Computed values

crystal & symmetry & system & theory & result \\
\hline
UGe$_{3}$(111) & Pm$\bar{3}$m & 4.8 Å thick layer & DFT (r2SCAN) & average nearest-neighbor distance 2.937 angstrom; separation of the film's two opposite outermost atomic planes 2.510 angstrom; shortest interatomic distance 2.930 angstrom \\
IrAl5 & I4/mcm & neutral Ir interstitial, 48-atom cell, Al-rich & DFT (PBEsol) & formation energy 1.37 eV \\